Task: estimate the DFT-r2SCAN result for the (100) surface plane of Sr<sub>3</sub>Cu<sub>20</sub>Sb<sub>11</sub> (strontium copper antimonide) (space group F-43m) (slab: large).
Answer: adsorption energy of H<sub>2</sub>O calculated with the r²SCAN functional -0.75 eV, adsorption energy of NH<sub>3</sub> calculated with the r²SCAN functional -0.80 eV and E<sub>ads</sub>(H<sub>2</sub>O) − E<sub>ads</sub>(NH<sub>3</sub>) (r2SCAN) 0.047 eV

Q: What does DFT-r2SCAN give for the Ta-W-Mo compound Ta<sub>2</sub>W<sub>5</sub>Mo<sub>5</sub> (space group C2/m)?
A: The adsorption energy of H<sub>2</sub>O calculated with the r²SCAN functional is -0.77 eV, the adsorption energy of NH<sub>3</sub> calculated with the r²SCAN functional is -1.09 eV and the E<sub>ads</sub>(H<sub>2</sub>O) − E<sub>ads</sub>(NH<sub>3</sub>) (r2SCAN) is 0.322 eV.

Q: What does DFT-r2SCAN give for TaW4 (space group R-3m) (slab: large)?
A: The adsorption energy of H<sub>2</sub>O calculated with the r²SCAN functional is -0.91 eV, the adsorption energy of NH<sub>3</sub> calculated with the r²SCAN functional is -1.27 eV and the E<sub>ads</sub>(H<sub>2</sub>O) − E<sub>ads</sub>(NH<sub>3</sub>) (r2SCAN) is 0.367 eV.

Task: estimate the DFT-r2SCAN result for the (100) surface plane of Y-Co-Cu compound Y<sub>3</sub>Co<sub>3</sub>Cu (space group Cmcm) (slab: large).
Answer: adsorption energy of H<sub>2</sub>O calculated with the r²SCAN functional -1.19 eV, adsorption energy of NH<sub>3</sub> calculated with the r²SCAN functional -1.01 eV and E<sub>ads</sub>(H<sub>2</sub>O) − E<sub>ads</sub>(NH<sub>3</sub>) (r2SCAN) -0.179 eV